Simulation summary

OFR2 predicts that a neutral vanadium-on-aluminum antisite defect in tetragonal VCuAl (space group I4mm) (relative to the pure elements, supercell of 27 atoms) (remark: doubtful: it includes the strain energy of another functional's geometry) has an energy of formation of 0.89 eV.
r2SCAN meta-GGA predicts that BaAg4As2 (space group P42/mnm) has an a of 8.314 Å, a cell parameter along the c axis of 4.360 Å, a mass per unit volume of 7.919 g/cc, a mean distance to the closest neighbouring atom of 2.816 Å and a shortest nearest-neighbor distance of 2.733 Å.
r2SCAN+D3(BJ)-ATM gives the (010) surface of orthorhombic ZrMo2B4 (space group Immm) (slab thickness = 8.2 Å) a calculated band-gap energy of 0.00 eV.
r2SCAN+SOC predicts that the (100) surface of Y2PdGe2 (space group P4/mbm) (6.8 Å film) (remark: doubtful) has a density of electronic states g(E) within roughly 0.2 eV on either side of the Fermi level of 0.435 states/eV per atom.